TiV2MoO6 in R3 | PBEsol | calculated band gap: 0.00 eV
NbPtAg3Pd in P1 | LDA | density of states within about 0.4 eV of the Fermi level: 0.618 states/eV per atom
Fe3Co3Ni in I4mm, -2.4% equibiaxial strain in (110) | r2SCAN | density of states within about 0.2 eV of the Fermi level: 0.741 states/eV per atom | spin polarisation near the Fermi level: -65.43 % | largest spin moment on one atom: 2.914 μB | energy relative to the unstrained cell: 4.559 meV/atom | mean in-plane stress, positive in tension: -2.819 GPa
hexagonal close-packed tantalum | SCAN (remark: doubtful) | mean Fermi velocity: 4.712 10⁵ m/s
Pb5CdTe6 in P-3m1, at a pressure of 2 GPa | PET-MAD-S 1.6 (machine-learned potential) | volume: 32.4 Å³ per atom
ZnAlSbSe in R3m | MACE-MPA-0 (machine-learned potential) | bulk modulus: 49 GPa
IrRu7 in Fm-3m | r2SCAN | density of states within about 0.2 eV of the Fermi level: 0.964 states/eV per atom
Ta12Os3Ru in I4/mmm | vdW-DF-cx | density of states within about 0.4 eV of the Fermi level: 0.525 states/eV per atom
Sc4Sb2PTe in P4/mmm | optB88-vdW (remark: doubtful: it includes the strain energy of another functional's geometry) | formation energy: -1.13 eV per atom
Cu4AgSn in C2 | MACE-MPA-0 (machine-learned potential) | lowest optical phonon at the zone centre (negative if imaginary): 54.77 cm⁻¹
Pb3CdS4 in P4/mmm | revTPSS | volume: 25.2 Å³ per atom
Cu3Au-type TiPt3, -1% [110] uniaxial strain | PET-OMAD-S (machine-learned potential) | energy relative to the unstrained cell: 1.501 meV/atom | uniaxial stress, positive in tension: -3.339 GPa
Li2InGaSSe3 in P1 | PET-OMat-S (machine-learned potential) | volume: 24.6 Å³ per atom
ordered Al0.5In0.5Cl3 in C2/c | r²SCAN+D3(BJ) (remark: doubtful: it includes the strain energy of another functional's geometry) | formation energy: -1.62 eV per atom
Mg2Y3Al in P-3m1 | vdW-DF-cx | formation energy: -0.23 eV per atom
ordered SnS0.5Se0.5 in P-4m2 | LAK | density of states within about 0.2 eV of the Fermi level: 0.550 states/eV per atom | mean Fermi velocity: 4.890 10⁵ m/s